{"compound": "Cs2TaI6", "space_group": "Fm-3m, no. 225", "system": "(111) face, 13.1-Å-thick slab", "method": "DFT-r2SCAN", "mean density of states in a window of roughly ±0.2 eV centred on EF [states/eV per atom]": 1.157}
{"compound": "Y5PtZn4", "space_group": "P4/mmm, no. 123", "system": "(110) face, 10.0-Å-thick slab", "method": "DFT-HSE06", "mean density of states in a window of roughly ±0.2 eV centred on EF [states/eV per atom]": 0.729}
{"compound": "Sr3YZn4", "space_group": "P4/mmm, no. 123", "system": "(110) face, 5.3-Å-thick slab", "method": "DFT-HSE06", "remark": "doubtful", "mean density of states in a window of roughly ±0.2 eV centred on EF [states/eV per atom]": 0.631}
{"compound": "LiPdH", "space_group": "P4/mmm, no. 123", "method": "DFT-HSE06", "mean density of states in a window of roughly ±0.2 eV centred on EF [states/eV per atom]": 0.119}
{"compound": "1T-tantalum(IV) telluride", "space_group": "P-3m1, no. 164", "method": "HSE06+D3(BJ)", "mean density of states in a window of roughly ±0.2 eV centred on EF [states/eV per atom]": 0.500, "average electron speed at the Fermi level [10⁵ m/s]": 6.056}
{"compound": "ZrTaC2", "space_group": "Pmmn, no. 59", "method": "DFT (LDA)", "mean density of states in a window of roughly ±0.2 eV centred on EF [states/eV per atom]": 0.283}
{"compound": "SrScP", "system": "slab cut parallel to the (100) plane, ≈10-Å-thick layer, indices in the ordered crystal's lattice basis", "method": "DFT-PBEsol", "mean density of states in a window of roughly ±0.2 eV centred on EF [states/eV per atom]": 0.849}
{"compound": "Co2PtNiCu4", "space_group": "P3m1, no. 156", "system": "(11-20) face, 3.8-Å-thick slab", "method": "DFT-PBEsol", "mean density of states in a window of roughly ±0.2 eV centred on EF [states/eV per atom]": 0.987, "spin polarization P close to the Fermi level [%]": -56.33, "maximum site-projected spin moment [μ_B]": 1.935}
{"compound": "LaRu2NiGa4", "space_group": "R-3m", "system": "(10-10) surface, 6.0 Å film", "method": "DFT-PBEsol", "mean density of states in a window of roughly ±0.2 eV centred on EF [states/eV per atom]": 0.703}
{"compound": "Hf2In5", "system": "slab cut parallel to the (100) plane, thickness: approx. 10 Å", "method": "DFT-PBEsol", "mean density of states in a window of roughly ±0.2 eV centred on EF [states/eV per atom]": 0.733}
{"compound": "LaAlGe2", "space_group": "Cmcm, no. 63", "system": "(001) face, 9.4-Å-thick slab", "method": "DFT (LDA)", "remark": "doubtful", "mean density of states in a window of roughly ±0.2 eV centred on EF [states/eV per atom]": 0.299}
{"compound": "Sc5ZrAu4", "space_group": "P4/mmm, no. 123", "system": "(110) face, 9.3-Å-thick slab", "method": "mBEEF", "mean density of states in a window of roughly ±0.2 eV centred on EF [states/eV per atom]": 0.889}